Calculated properties

Task: estimate the r²SCAN result for an O vacancy near the interface of orthorhombic HfO2(100) on amorphous Al2O3 (0.7 Å into the amorphous Al2O3 from interface 1, total charge 0, reaction: the O vacancy + H2 → 2 H on its cations) (remark: one path at one site in one model; may include a change elsewhere in the stack; not checked against measurements).
Answer: final-state energy on the reaction path, measured from the unreacted neutral site and isolated H2 -1.20 eV

Q: What does r²SCAN give for an O vacancy near the interface of HfO2 on Si(001) (1.1 Å into the amorphous HfO2 from interface 1, the upper (001) face of Si against HfO2, total charge 0, reaction: the O vacancy + H2 → 2 H on its cations) (remark: one path at one site in one model; the bonds that change differ from those named; not checked against measurements)?
A: The final-state energy on the reaction path, measured from the unreacted neutral site and isolated H2 is -0.09 eV.